Calculated properties

| Formula | Symmetry | Method | Remark | Result |
|---|---|---|---|---|
| Sr₂PH | P2₁/c | DFT-r2SCAN | - | main component Vzz of the EFG tensor at P -0.77 ×10²¹ V/m²; electric field gradient asymmetry η at the phosphorus nucleus 0.86; main component Vzz of the EFG tensor at H -0.102 ×10²¹ V/m²; electric field gradient asymmetry η at the hydrogen nucleus 0.78; modulus of the hydrogen nuclear quadrupole coupling e²Qq/h 0.0071 MHz; highest ν_NQR(H) 0.0067 MHz |
| RbCdGeAs2 | P-1 | r2SCAN+rVV10 | - | conduction-band effective mass at 16° from [01−1] 0.26 m_e; conduction-band effective mass at 11° from [101] 0.52 m_e; conduction-band effective mass at 18° from [1−10] 1.3 m_e |
| NiPt2Cu2 | C2/m | DFT-r2SCAN | - | μ0M 0.21 T; spin polarization ratio at the Fermi level -39 % |
| RhGeSbO6 | P-31c | DFT-r2SCAN | - | hull distance 93 meV/atom; cohesive energy 4.59 eV atom⁻¹; crystal density 6.95 g cm⁻³; SOC-corrected formation energy -1.380 eV atom⁻¹ |
| PtRh₂RuLa₆ | R3 | DFT-r2SCAN | - | real part of the dielectric function at 633 nm 2.5; optical dielectric constant (imaginary part, 633 nm) 19 |
| BaLa4Cu5O12 | P4/m | DFT-r2SCAN | - | cell volume per atom 13.1 Å³/atom |
| GaRuNiNb | I-4m2 | DFT-r2SCAN | metallic, and in good metals electrons carry most of the heat | Pugh's ductility index (B/G) 3.38; longitudinal speed of sound 5.66 km s⁻¹; transverse elastic wave velocity vt 2.60 km s⁻¹; Debye-averaged speed of sound 2.93 km s⁻¹; Debye temperature (ΘD) 363 K; κL,min 1.0 W/m-K |
| Au₃Pt₂Sr₈ | Cmmm | DFT-r2SCAN | - | mean Bader basin volume V_Bader of Sr 23.1 Å^3; mean Bader basin volume V_Bader of Pt 51.6 Å^3; mean Bader basin volume V_Bader of Au 44.2 Å^3 |
| Fe3Ni3Ga2 | Pmmm | DFT-HSE06 | - | computed band gap 0.00 eV |
| Rb2Li2ThTe4 | C2/m | r2SCAN+rVV10 | - | b-axis hole effective mass 0.62 m_e; hole mass along the a-axis 1.3 m_e; hole effective mass mh* normal to the (001) plane 7.5 m_e |
| Mn₃TeO₈ | Cmc2₁ | r2SCAN+U | - | Pugh's ductility index (B/G) 1.87; longitudinal speed of sound 6.42 km s⁻¹; transverse elastic wave velocity vt 3.59 km s⁻¹; Debye-averaged speed of sound 4.00 km s⁻¹; Debye temperature (ΘD) 527 K; κL,min 1.5 W/m-K |
| YPd4Au5 | C2/m | DFT-r2SCAN | - | cell volume per atom 17.3 Å³/atom |
| PtPd₄MgSb | P4/mmm | DFT-r2SCAN | - | partial DOS of Pd 4d states at EF per eV and Pd atom 0.20; partial DOS of Pt 5d states at EF per eV and Pt atom 0.21; partial DOS of Sb 5s states at EF per eV and Sb atom 0.045; partial DOS of Sb 5p states at EF per eV and Sb atom 0.32 |
| Pd₇SbP₂ | I4/mmm | DFT-r2SCAN | - | lightness (L*) 76; CIELAB red-green coordinate a* -1; b* value 9; chroma in the CIE L*a*b* colour space 9 |
| PbTl₃Cs₃Cl₈ | R-3m | DFT-HSE06 | - | computed min. direct gap 4.43 eV; computed energy gap including spin-orbit interaction 4.12 eV; computed Eg^dir (with SOC) 4.13 eV |
| Pt₆IrRh₅ | Immm | DFT-r2SCAN | - | spectral reflectance R(λ) at 450 nm 76 %; spectral reflectance R(λ) at 550 nm 78 %; spectral reflectance R(λ) at 633 nm 80 %; spectral reflectance R(λ) at 650 nm 81 % |